compound	case	theory	remark	result
α-cristobalite SiO₂(101) with a single-silanol surface concentration of 4.9 × 10¹⁴ cm⁻²	reaction O-Si(OEt)3* + H → O-Si(OEt)2(OCHMe)* + H2 (hydrogen abstraction by a radical; following O-H* + Si(OEt)4 → O-Si(OEt)3* + EtOH; the grafted Si is bonded to one O of the surface), 1.63 nm² surface cell	HSE06-D3(BJ)//r2SCAN+rVV10	not checked against measurements	ΔE from infinitely separated reactants to infinitely separated products -0.19 eV; reaction energy ΔEr before product desorption, referenced to the separated reactants -0.24 eV; gaseous product desorption energy 0.05 eV
hydroxylated β-Ga₂O₃(010) (starting terminal/bridging OH = 5.8/5.8 nm⁻²) with Cl substituting for OH at a coverage of 11.6 Cl nm⁻²	surface unit cell of 1.37 nm²	HSE06//r2SCAN+rVV10	a rebuilt layer, which a real surface needn't reach	vacuum-referenced VBM of the slab's upper half -8.67 eV; LUMO level of the upper half of the slab relative to vacuum -4.60 eV
amorphous InGaZnO₄ quenched at 3 K/ps	O atom (bonded to 2 In and 2 Ga; to 2 In and 1 Ga without the defect; 3.32 Å from the defect) at an O vacancy holding one H (charge -1; as H on metal; the missing O was bonded to 1 In and 2 Ga; nearest metals Ga at 1.6 Å, In at 1.6 Å, Ga at 2.2 Å, In at 3.1 Å and Ga at 3.6 Å)	r2SCAN meta-GGA	such values missed their lab check; a learned potential made the glass; metals trap two of the electrons, and in HSE06 such forms are almost never as stable as charge +1	¹⁷O NMR quadrupolar coupling parameter C_Q -2.80 MHz; quadrupolar asymmetry 0.43
clean (110)-oriented RuAl surface	N atom (bonded to 2 C and Si) of intact adsorbed SiH3(NEt2), surface concentration Γ = 1.00 nm⁻²	RPBE ΔSCF on r2SCAN+rVV10 geometries	not checked against measurements; at best metastable, as a reacted form is lower	core-level N 1s binding-energy shift (relative to N bonded to 2 C and Si in gaseous SiH3(NEt2), after adding the adsorbate-free surface's work function) -0.71 eV
amorphous gallium zinc oxide with an atomic Ga:Zn ratio of 1:1	Ga atom (neighbours O at 1.82, 1.83, 1.92 and 1.92 Å; nearest metal Zn at 2.84 Å; 7.72 Å from the defect) at an O vacancy holding one H (charge 0; as H on metal; the missing O was bonded to 2 Ga and 2 Zn; nearest metals Zn at 1.9 Å, Zn at 2.0 Å, Ga at 2.4 Å, Ga at 2.4 Å and Zn at 3.1 Å)	HSE06 on r2SCAN geometries	a learned potential made the glass; this form is never the stable one in HSE06	atomic s spin population ρs in the PAW sphere 0.002 electrons; np↑ − np↓ within the atomic PAW sphere 0.002 electrons; d-orbital spin population in the atom's PAW sphere 0.000 electrons
substitutional N on the O site in amorphous In-Ga-O (In:Ga = 2:1)	O site, originally CN = 3 with r(O–Ga) = 1.87, 1.92 Å and r(O–In) = 2.24 Å	HSE06 (relaxed in HSE06)	a learned potential made the glass; not checked against measurements, and a related check on crystals missed; the RPA puts such levels lower in energy; one site in one model; may include the glass's own relaxation	Ec − ε(-1/+1) 0.32 eV
a Si dangling bond (backed by three O) with added SH near the interface of SiO2 on Si(001)	3.1 Å into the amorphous SiO2 from interface 1	HISS	one site in one model; the site was built around H, so may be tight; a lower structure may be missing; not checked against measurements	SH binding energy (positive = bound) vs. the free radical, charge state 0 before and after 4.15 eV; binding energy (positive if bound) relative to a free SH radical (Fermi level at the VBM of Si) 3.72 eV; binding energy (positive if bound) relative to a free SH radical (Fermi level at mid-gap of Si) 4.15 eV; binding energy (positive if bound) relative to a free SH radical (Fermi level at the CBM of Si) 4.15 eV
isolated neutral Zr–Re diatomic system	pair energy minus the sum of the isolated-atom energies, lowest state found	scalar-relativistic ωB97M-V	not checked against measurements	potential energy of interaction with the atoms 0.35 Å apart 10091.5 eV; potential energy of interaction with the atoms 0.4 Å apart 6930.0 eV; potential energy of interaction with the atoms 0.45 Å apart 4862.6 eV; potential energy of interaction with the atoms 0.5 Å apart 3431.0 eV; potential energy of interaction with the atoms 0.6 Å apart 1811.8 eV; potential energy of interaction with the atoms 0.7 Å apart 1035.1 eV